{"formula": "TaW3Ag", "sg": "Cm", "xc": "r2SCAN", "volume [Å³ per atom]": 17}
{"formula": "Sb2SSeTe", "sg": "R3m", "case": "-0.75% biaxial strain in the (0001) plane", "xc": "PBE+D3", "energy relative to the unstrained cell [meV/atom]": 0.912, "mean in-plane stress, positive in tension [GPa]": -0.676}
{"formula": "CdHgTe2", "sg": "R3m", "xc": "PBE", "formation energy [eV per atom]": -0.3}
{"formula": "gamma-MoC", "case": "+0.5% uniaxial strain along [0001]", "xc": "r2SCAN", "density of states within about 0.2 eV of the Fermi level [states/eV per atom]": 0.199, "mean Fermi velocity [10⁵ m/s]": 5.710, "energy relative to the unstrained cell [meV/atom]": 0.569, "uniaxial stress, positive in tension [GPa]": 4.047}